{"compound": "(101) surface of α-cristobalite SiO2 with 4.9 Q³ silanols per nm²", "system": "reaction O-H* + Si(OMe)4 → O-Si(OMe)3* + MeOH (first ligand exchange), 1.63 nm² cell", "method": "r²SCAN+rVV10", "remark": "this method missed its lab check on barriers; a higher saddle may lie on the way", "transition-state energy above the adsorbed reactants [eV]": 1.10, "transition-state energy relative to the separated reactants [eV]": -0.03, "reverse barrier height measured from the adsorbed product state [eV]": 0.94}
{"compound": "β-Si3N4(0001) terminated with 6.0 NH2 and 6.0 NH groups per nm²", "system": "reaction N-SiH2Cl* + H → N-SiH2* + HCl (ligand's removal by a hydrogen atom; following N-H* + SiH2Cl2 → N-SiH2Cl* + HCl; the grafted Si is bonded to one NH of the surface), 1.50 nm² cell", "method": "ωB97M-V//r²SCAN+rVV10", "remark": "not checked against measurements; a lower path may exist", "transition-state energy relative to the adsorbed state [eV]": 0.91, "transition-state energy relative to the separated reactants [eV]": 0.92, "reverse reaction barrier relative to the adsorbed product state [eV]": 0.53, "overall energy barrier including desorption (largest rise from any state to a later one) [eV]": 0.92}
{"compound": "(2×1) Ge(100) with one bromine atom chemisorbed on each atom of the surface dimers", "system": "etch step (*Ge)2(*GeBr)GeBr + H2O(g) → (*Ge)2GeBr(OH) + *GeHBr (H2O breaking the Ge-Ge dimer bond), 1.28 nm² cell", "method": "r²SCAN+rVV10", "remark": "this method missed its lab check on barriers", "intrinsic activation barrier (referenced to the adsorbed reactants) [eV]": 1.81, "transition-state energy relative to the separated reactants [eV]": 1.29, "reverse activation barrier [eV]": 0.27, "overall Ea (max. rise from any state to a later state) [eV]": 1.81}
{"compound": "(2×1) dimer reconstruction of silicon (100) bearing one chemisorbed hydrogen atom on each dimer atom", "system": "reaction Si-H* + SiH3Me → Si-SiH2Me* + H2 (ligand exchange on a hydrogen-ended surface), 1.18 nm² cell", "method": "r²SCAN+rVV10", "remark": "not checked against measurements; a lower path may exist", "transition-state energy above the adsorbed reactants [eV]": 2.42, "transition-state energy relative to the separated reactants [eV]": 2.20, "overall energy barrier including desorption (largest rise from any state to a subsequent one) [eV]": 2.42}
{"compound": "bare α-Al2O3(0001)", "system": "reaction SiH4 → SiH3* + H* (dissociative adsorption), 1.37 nm² cell", "method": "HSE06-D3(BJ)//r²SCAN+rVV10", "remark": "r2SCAN+rVV10 missed its lab check on barriers; other bonds change too", "transition-state energy above the adsorbed reactants [eV]": 0.30, "transition-state energy relative to the separated reactants [eV]": -0.33, "activation energy of the backward reaction [eV]": 1.89}
{"compound": "clean InP(110) surface", "system": "etch step CH2F2(g) → CH2F (on 1 P) + F (on 1 In) (CH2F2 breaking its C-F bond), 1.47 nm² cell", "method": "HSE06-D3(BJ)//r²SCAN+rVV10", "remark": "not checked against measurements", "ΔE‡ relative to the adsorbed state [eV]": 1.07, "transition-state energy relative to the separated reactants [eV]": 0.71, "reverse activation barrier, Ea,rev [eV]": 1.73, "effective barrier, defined as the largest rise from any state to a later state [eV]": 1.07}
{"compound": "Si(110) with H termination away from the reaction site", "system": "reaction F* + H* → HF(g) (recombinative desorption) at two top atoms that face each other across a trough (Si-F and Ge-H), 1.25 nm² cell", "method": "r²SCAN+rVV10", "remark": "this method missed its lab check on barriers; the saddle may be that of another motion", "activation barrier [eV]": 2.83, "reverse reaction barrier relative to the adsorbed product state [eV]": 0.01, "overall energy barrier including desorption (largest rise from any state to a later one) [eV]": 3.04}
{"compound": "bare monoclinic ZrO2(001)", "system": "etch step CH3Cl(g) → CH3 (on 1 O) + Cl (on 2 Zr) (CH3Cl breaking its C-Cl bond), 1.07 nm² cell", "method": "r²SCAN+rVV10", "remark": "not checked against measurements; the surface is metastable, as it has a lower form", "ΔE‡ relative to the adsorbed state [eV]": 1.78, "transition-state energy relative to the separated reactants [eV]": 0.90, "reverse activation barrier, Ea,rev [eV]": 2.91}